Simulation summary

amorphous InGaZnO4 quenched at 270 K/ps, O atom (bonded to 1 In, 2 Ga and 1 Zn at 1.87 to 2.23 Å), melt-quench model no. 5, without defects
functional: r²SCAN with semicore states
remark: such values missed their lab check; a learned potential made the glass
NQCC C_Q for ¹⁷O: 2.89 MHz

In-Ga-O in the amorphous phase (In:Ga at. ratio 1:2), O atom (bonded to 1 In and 2 Ga; 3.99 Å from the defect) at an O vacancy holding one H (charge -1; as H on metal; the missing O was bonded to 4 Ga; nearest metals Ga at 1.7 Å, Ga at 2.0 Å, Ga at 2.2 Å, Ga at 2.2 Å and Ga at 3.3 Å)
functional: LAK on r²SCAN geometries
remark: such values missed their lab check; a learned potential made the glass; it may ionize in a larger cell; metals trap two of the electrons, and in HSE06 such forms are almost never as stable as charge +1
NQCC C_Q for ¹⁷O: 4.46 MHz

amorphous mixed oxide of indium, gallium and zinc in the atomic proportions 1:4:1, O atom (bonded to 1 In and 2 Ga; 2.42 Å from the defect) at interstitial H (charge +1; as a hydroxyl; nearest metals In at 2.5 Å, In at 2.7 Å, Ga at 3.0 Å, In at 3.2 Å and In at 3.3 Å)
functional: r²SCAN
remark: such values missed their lab check; a learned potential made the glass
NQCC C_Q for ¹⁷O: 4.36 MHz
η_Q: 0.14

amorphous In-Ga-Zn oxide (In:Ga:Zn = 4:2:3), O atom (bonded to 1 In and 3 Zn; 3.15 Å from the defect) at interstitial H (charge +1; as a hydroxyl; nearest metals Ga at 2.3 Å, Zn at 2.4 Å, Ga at 2.8 Å, In at 3.1 Å and Zn at 3.2 Å)
functional: HSE06 on r²SCAN geometries
remark: such values missed their lab check; a learned potential made the glass; the sign means little, as η is near 1
NQCC C_Q for ¹⁷O: -1.84 MHz

amorphous In-Ga-Zn oxide (In:Ga:Zn = 2:1:1), O atom (bonded to 2 Ga and 2 Zn; 2.91 Å from the defect) at an O vacancy holding one H (charge +1; as H on metal; the missing O was bonded to 2 In and 2 Zn; nearest metals Zn at 1.8 Å, Zn at 2.0 Å, In at 2.3 Å, In at 2.6 Å and Ga at 3.4 Å)
functional: LAK on r²SCAN geometries
remark: such values missed their lab check; a learned potential made the glass
NQCC C_Q for ¹⁷O: 1.65 MHz

In-Zn-O in the amorphous phase (In:Zn at. ratio 1:1), O atom (bonded to 2 In and 1 Zn; 3.42 Å from the defect) at interstitial H (charge +1; as a hydroxyl; nearest metals Zn at 2.5 Å, Zn at 2.6 Å, Zn at 2.6 Å, Zn at 2.7 Å and Zn at 2.7 Å)
functional: r²SCAN
remark: such values missed their lab check; a learned potential made the glass; the structure isn't a minimum in HSE06; includes a lasting rearrangement of the glass
NQCC C_Q for ¹⁷O: 4.37 MHz
η_Q: 0.66

In-Zn-O in the amorphous phase (In:Zn at. ratio 1:3), O atom (bonded to 2 In and 2 Zn at 2.05 to 2.24 Å), melt-quench model no. 3, without defects
functional: LAK on r²SCAN geometries
remark: such values missed their lab check; a learned potential made the glass
NQCC C_Q for ¹⁷O: 2.81 MHz

amorphous mixed oxide of indium, gallium and zinc in the atomic proportions 5:1:6, O atom (bonded to 2 In, 1 Ga and 1 Zn; 3.94 Å from the defect) at an O vacancy holding one H (charge -1; as H on metal; the missing O was bonded to 1 In and 3 Zn; nearest metals Zn at 1.6 Å, Zn at 1.8 Å, In at 2.0 Å, Zn at 2.2 Å and Zn at 3.1 Å)
functional: HSE06 on r²SCAN geometries
remark: such values missed their lab check; a learned potential made the glass; it may ionize in a larger cell; metals trap two of the electrons, and in HSE06 such forms are almost never as stable as charge +1
NQCC C_Q for ¹⁷O: 3.39 MHz